## amorphous HfO2 with 6.7 OH/nm², reaction O-H* + HfCp2Cl2 → O-Hf(C5H5)Cl2* + CpH (HfCp2Cl2 = dichlorobis(cyclopentadienyl)hafnium) at a full inhibitor layer of acetylacetone (enol) (bound by Hacac + OH* → C5H7O2* + H2O; 3.3 per nm²), less one molecule per cell,, surface cell area 1.19 nm², p = 10 Pa
transition-state theory on rev-vdW-DF2//r2SCAN+rVV10 results
remark: not checked against measurements; from a constrained structure, not a true saddle; one patch of a glass that a learned potential made; with estimated vibrations
log10 of the surface reaction rate constant relative to the adsorbed state, k in s⁻¹, T = 250 °C: -13.3

## amorphous SiO2 with 4.1 OH/nm², reaction O-H* + Hf(MeCp)2Me(OMe) → O-Hf(MeCp)2Me* + MeOH (Hf(MeCp)2Me(OMe) = methoxo(methyl)bis(methylcyclopentadienyl)hafnium) at a full inhibitor layer of butylphosphonic acid (bound by BuPO3H2 + OH* → PC4H10O3* + H2O; 3.4 per nm²), surface cell area 1.45 nm², p = 10 Pa
transition-state theory on rev-vdW-DF2//r2SCAN+rVV10 results
remark: not checked against measurements; a higher saddle may lie on the way; a spectator ligand has slipped on or left its metal; an unconfirmed saddle; one patch of a glass that a learned potential made; the slab has a lower form; with estimated vibrations
log10 of the surface reaction rate constant relative to the adsorbed state, k in s⁻¹, T = 250 °C: -23.3

## bare W(110), reaction SiH3(NiPr2) → SiH3* + NiPr2* (SiH3(NiPr2) = (diisopropylamino)silane) at a full inhibitor layer of butanethiol (bound by BuSH → C4H9* + S* + ½ H2; 2.7 per nm²), 1.48 nm² cell, gas at 10 Pa
transition-state theory on rev-vdW-DF2//r2SCAN+rVV10 results
remark: not checked against measurements; an unconfirmed saddle; the inhibitors move aside, over an unknown barrier; with estimated vibrations
log10 of the surface reaction rate constant relative to the adsorbed state, k in s⁻¹, T = 250 °C: -3.6

## clean Ru(0001), reaction [C4H7O2]* + HfCl4 → Cl* + [C4H7O2]HfCl3* at a full inhibitor layer of butanoic acid (bound by nPrCOOH → C4H7O2* + ½ H2; 6.3 per nm²), less one molecule per cell,, surface cell area 1.57 nm², p = 10 Pa
transition-state theory on optB88-vdW//r2SCAN+rVV10 results
remark: not checked against measurements; from a constrained structure, not a true saddle; the top may be a constrained point on the way into the layer; with estimated vibrations
log10 of the surface reaction rate constant relative to the adsorbed state, k in s⁻¹, T = 250 °C: -4.9

## clean Cu(111), reaction HfCp(NMe2)3 → Hf(C5H5)(NMe2)2* + NMe2* (HfCp(NMe2)3 = (cyclopentadienyl)tris(dimethylamido)hafnium) at a full inhibitor layer of diethyl sulfide (bound by Et2S → C4H9S* + ½ H2; 2.7 per nm²), less one molecule per cell,, surface cell area 1.48 nm², p = 10 Pa
transition-state theory on rev-vdW-DF2//r2SCAN+rVV10 results
remark: not checked against measurements; an unconfirmed saddle; the inhibitors move aside, over an unknown barrier; with estimated vibrations
log10 of the surface reaction rate constant relative to the adsorbed state, k in s⁻¹, T = 250 °C: -4.8

## clean TiN(100), reaction RuCp2 → C10H9Ru* + H* (by C-H scission, on the surface's metal atoms; RuCp2 = bis(cyclopentadienyl)ruthenium) at a full inhibitor layer of acetylacetone (enol) (bound by Hacac → C5H7O2* + ½ H2; 3.4 per nm²), surface cell area 1.78 nm², p = 10 Pa
transition-state theory on optB88-vdW//r2SCAN+rVV10 results
remark: not checked against measurements; from a constrained structure, not a true saddle; with estimated vibrations
log10 of the surface reaction rate constant relative to the adsorbed state, k in s⁻¹, T = 250 °C: -41.8

## β-Si3N4(0001) with 6.0 OH and 6.0 NH per nm², reaction O-[C3H9Si]* + HfCl4 → O-HfCl3* + [C3H9Si]Cl at a full inhibitor layer of (dimethylamino)trimethylsilane (bound by SiMe3(NMe2) + H* → SiC3H9* + C2H7N; 2.0 per nm²), less one molecule per cell,, 1.50 nm² cell, gas at 10 Pa
transition-state theory on ωB97M-V//r2SCAN+rVV10 results
remark: not checked against measurements; the slab has a lower form; with estimated vibrations
log10 of the surface reaction rate constant relative to the adsorbed state, k in s⁻¹, T = 250 °C: -18.2

## clean Mo(110), reaction SiH3(NiPr2) → SiH3* + NiPr2* (SiH3(NiPr2) = (diisopropylamino)silane) at a full inhibitor layer of butanethiol (bound by BuSH → C4H9S* + ½ H2; 5.9 per nm²), less one molecule per cell,, surface cell area 1.54 nm², p = 10 Pa
transition-state theory on optB88-vdW//r2SCAN+rVV10 results
remark: not checked against measurements; from a constrained structure, not a true saddle; the inhibitors move aside, over an unknown barrier; with estimated vibrations
log10 of the surface reaction rate constant relative to the adsorbed state, k in s⁻¹, T = 250 °C: -14.7

## amorphous Al2O3 with 7.2 OH per nm², reaction [C4H12NSi]* + Mo(C6H6)2 → [C4H12NSi]Mo(C6H6)* + C6H6 at a full inhibitor layer of bis(dimethylamino)dimethylsilane (bound by SiMe2(NMe2)2 + H* → SiC4H12N* + C2H7N; 1.8 per nm²), less one molecule per cell,, 1.11 nm² cell, gas at 10 Pa
transition-state theory on rev-vdW-DF2//r2SCAN+rVV10 results
remark: not checked against measurements; an unconfirmed saddle; one patch of a glass that a learned potential made; the slab has a lower form; with estimated vibrations
log10 of the surface reaction rate constant relative to the adsorbed state, k in s⁻¹, T = 250 °C: -14.3

## Cu2O(100) slab with 5.6 bridge-bonded OH per nm² (native Cu oxide model), reaction O-H* + Mo(C6H6)2 → O-Mo(C6H6)(C6H6·H)*, surface cell area 1.43 nm², p = 10 Pa
transition-state theory on HSE06-D3(BJ)//r2SCAN+rVV10 results
remark: r2SCAN+rVV10 missed its lab check on sticking probabilities; a lower path may exist; with estimated vibrations
log10 of the surface reaction rate constant relative to the adsorbed state, k in s⁻¹, T = 250 °C: -3.0